{"compound": "amorphous indium gallium zinc oxide with an atomic ratio of In:Ga:Zn = 2:1:3", "system": "24 In atoms, quenched structure 7, no defects", "method": "DFT (r2SCAN)", "remark": "not checked against measurements; a learned potential made the glass", "initial-state contribution to the indium 1s binding-energy shift, averaged over the 13 atoms bonded to 5 O and referenced to the average of all indium atoms [eV]": -0.01, "initial-state contribution to the indium 1s binding-energy shift, averaged over the 11 atoms bonded to 6 O and referenced to the average of all indium atoms [eV]": 0.01}